Simulation summary

Calculations on HfRu₂NiSi₄ (Pm) ([001] axis strained uniaxially by +1%) with DFT-r2SCAN yield a distance from Ru to its farthest first-shell neighbor of 3.068 Å and an avg. transverse strain εT of -0.455 %. Calculations on perovskite SrTaNO2 (I4/mcm) with DFT-PBEsol yield a unit-cell edge length a of 5.595 Å, a lattice constant c of 8.201 Å, a mass density of 8.139 g/cc, an average nearest-neighbor distance of 2.138 Å, a smallest first-neighbour distance of tantalum of 2.019 Å and a distance from Ta to its farthest first-shell neighbor of 2.050 Å. Experimentally, it has a = 5.702, c = 8.054 Å (tetragonal perovskite). With DFT (LDA), we obtain for CaMg₂Bi₂ (P3̄m1) ([0001] axis strained uniaxially by +1.5%) (remark: without LO-TO splitting) a maximum zone-center phonon frequency (no LO-TO splitting) of 238 cm^-1. Calculations on YScTa₂O₈ (P2) ((001)-plane biaxial strain: +1%) with DFT-PBEsol yield a unit-cell edge length a of 5.011 Å, a lattice parameter b of 5.707 Å, a lattice constant c of 5.137 Å, a mass density of 7.060 g/cc, an average nearest-neighbor distance of 1.969 Å and a smallest first-neighbour distance of scandium of 2.104 Å. Calculations on Sc2Fe17C3 (R-3m) (-1.2% uniaxial strain along [0001]) with revPBE yield a magnetic moment of 1.28 μ_B/atom. With PET-OMat-S (machine-learned potential), we obtain for CoCu₄ (P1̄) a V/N of 11.6 Å³/atom. Calculations on Si₇C (P4̄3m) with revPBE (remark: doubtful) yield an average DOS within approximately ±0.2 eV of the Fermi level of 0.043 states/eV per atom. Calculations on PbWO4 (I41/amd) with PET-MAD-S 1.6 (machine-learned potential) yield a lowest optical phonon frequency at Γ (imaginary shown as negative) of 27.87 cm^-1.